Calculated properties

| Compound | System | Method | Remark | Result |
|---|---|---|---|---|
| the reaction Ir(EtCp)(chd)* → Ir(EtCp)* + chd* on Ir(111) precovered with 5.6 NH per nm² | 1.61 nm² cell, chd: 1,3-cyclohexadiene | rev-vdW-DF2 | this method missed its lab check on clean surfaces' barriers; the surface itself rearranges; counts from the reactant's rearranged layer; the top may be too high, as its layer is in a higher form than the reactant's; the search may have missed a lower arrangement of the layer; DFT didn't follow the whole path | apparent activation barrier, referenced to the gas-phase reactant 1.50 eV |
| decomposition of surface-bound MoBr4 to surface-bound MoBr3 and Br on Mo(110) with 10.7 coadsorbed CO per nm² | 1.12 nm² cell | rev-vdW-DF2 | this method missed its lab check on clean surfaces' barriers; any barrier to entering the layer is left out | apparent activation barrier, referenced to the gas-phase reactant -1.54 eV |
| the reaction HCOOH* → HCOO* + H* on Ru(0001) precovered with 1.3 (Cp) per nm² | 1.59 nm² cell | RPBE//rev-vdW-DF2 | any barrier to entering the layer is left out | apparent activation barrier, referenced to the gas-phase reactant 0.17 eV |
| reaction Rh(Me-amd)(CO)2* → Rh(Me-amd)(CO)* + CO* on Rh(111) precovered with 5.1 C2H5 per nm² | 1.57 nm² cell, Me-amd: N,N'-dimethylacetamidinate | r2SCAN+rVV10//rev-vdW-DF2 | the same calculation in rev-vdW-DF2 missed its lab check on clean surfaces' barriers; any barrier to entering the layer is left out; the slab's lower magnetic state isn't used | apparent activation barrier, referenced to the gas-phase reactant -2.08 eV |
| the reaction SiHCl3* → SiHCl2* + Cl* on Si-terminated C54-TiSi2(111) precovered with 10.3 Cl per nm² | 1.36 nm² cell | rev-vdW-DF2 | this method missed its lab check on clean surfaces' barriers; the layer has a lower arrangement that the search missed; the surface itself rearranges; counts from the reactant's rearranged layer; the top may be too high, as its layer is in a higher form than the reactant's; may include a further rebuilding of the surface | apparent activation barrier, referenced to the gas-phase reactant 1.86 eV |
| reaction Ru(acac)2(CO)2* → Ru(acac)2(CO)* + CO* on Al-terminated RuAl(100) precovered with 2.5 CH3 per nm² | 1.61 nm² cell, acac: acetylacetonate | optB88-vdW//rev-vdW-DF2 | the same calculation in rev-vdW-DF2 missed its lab check on clean surfaces' barriers; any barrier to entering the layer is left out | apparent activation barrier, referenced to the gas-phase reactant -3.99 eV |
| splitting of surface-bound TaI5 into adsorbed TaI4 and one iodine adatom on the aluminum-terminated (110) face of Al3Ta precovered with 17.2 hydrogen atoms per square nanometer | 1.4 nm² cell | rev-vdW-DF2 | this method missed its lab check on clean surfaces' barriers; the surface itself rearranges; the search may have missed a lower arrangement of the layer; may include a further rebuilding of the surface; any barrier to entering the layer is left out | apparent activation barrier, referenced to the gas-phase reactant -1.87 eV |
| H2* → 2 H* on the (100) facet of CoSi, Co/Si-terminated and precovered with 8.5 Cl per nm² | 1.17 nm² cell | optB88-vdW//rev-vdW-DF2 | the same calculation in rev-vdW-DF2 missed its lab check on clean surfaces' barriers; the surface itself rearranges; any barrier to entering the layer is left out | apparent activation barrier, referenced to the gas-phase reactant 0.28 eV |
| the reaction AlH3(N(CH3)3)* → AlH3* + N(CH3)3* on Al/Co-terminated CoAl(110) precovered with 17.6 Co per nm² | 0.91 nm² cell | r2SCAN+rVV10//rev-vdW-DF2 | the same calculation in rev-vdW-DF2 missed its lab check on clean surfaces' barriers; the barrier may be far too high, as the path may not begin at the reactant's lowest pose; the energy of spin polarization is rev-vdW-DF2's; the path may rise further; only an estimate, as no saddle converged; the slab's lower magnetic state isn't used; further bonds break past the saddle | apparent activation barrier, referenced to the gas-phase reactant 0.02 eV |
| reaction Al(C2H5)3* → Al(C2H5)2* + C2H5* on Al-terminated θ-CuAl2(001) precovered with 2.2 Me-amd per nm² | 1.83 nm² cell, Me-amd: N,N'-dimethylacetamidinate | r2SCAN+rVV10//rev-vdW-DF2 | the same calculation in rev-vdW-DF2 missed its lab check on clean surfaces' barriers; the layer has a lower arrangement that the search missed; the barrier may be too high, as the path starts above the reactants' lowest state; the saddle has no imaginary mode on a rigid slab; the layer rearranges into a higher form than its reference, and a lower one may exist | apparent activation barrier, referenced to the gas-phase reactant -0.92 eV |
| reaction Al(EtCp)I2* → Al(EtCp)I* + I* on Al-terminated Ni2Al3(10-11) | - | rev-vdW-DF2 | this method missed its lab check | apparent activation barrier, referenced to the gas-phase reactant -2.89 eV |
| the reaction NiCp(NO)* → Ni(Cp)* + NO* on Ni/Si-terminated NiSi(111) precovered with 5.2 CH3 per nm² | 1.16 nm² cell | r2SCAN+rVV10//rev-vdW-DF2 | the same calculation in rev-vdW-DF2 missed its lab check on clean surfaces' barriers; the layer rearranges into a higher form than its reference, and a lower one may exist | apparent activation barrier, referenced to the gas-phase reactant -0.91 eV; E_TS(covered) − E_TS(clean), both relative to the gas phase 2.00 eV |